Simulation summary

| formula | space group | system | functional | result |
|---|---|---|---|---|
| NbTi2SnS8 | #5 | Zr-for-Ti substitution (site 1 of 2), 1 of 8 replaced | rVV10 | electronic density of states near the Fermi level (within about 0.4 eV) 0.291 states/eV per atom |
| TiTaCo2Al4 | P4mm | - | OFR2 | electronic density of states near the Fermi level (within about 0.4 eV) 0.673 states/eV per atom |
| PdPt9Al6 | #8 | near configuration | GGA-PBEsol | electronic density of states near the Fermi level (within about 0.4 eV) 0.293 states/eV per atom; defect–defect interaction energy (negative if attractive) 0.011 eV |
| Rh5Co7 | #156 | - | r²SCAN | electronic density of states near the Fermi level (within about 0.4 eV) 0.889 states/eV per atom; spin polarization P close to the Fermi level -38.41 %; largest atomic spin magnetic moment 2.170 μB |
| PdAu5In2 | #55 | - | HSEsol | electronic density of states near the Fermi level (within about 0.4 eV) 0.300 states/eV per atom |
| Sr4MgLa | #38 | - | r²SCAN+SOC | electronic density of states near the Fermi level (within about 0.4 eV) 1.366 states/eV per atom |
| CaY3Si8 | #115 | neutral Si vacancy (site 3 of 4), 24 atoms per supercell | HSE | electronic density of states near the Fermi level (within about 0.4 eV) 0.269 states/eV per atom |
| Pt5SSe8Te | #156 | neutral Pt vacancy (site 5 of 5), 45 atoms per supercell | rVV10 | electronic density of states near the Fermi level (within about 0.4 eV) 0.354 states/eV per atom |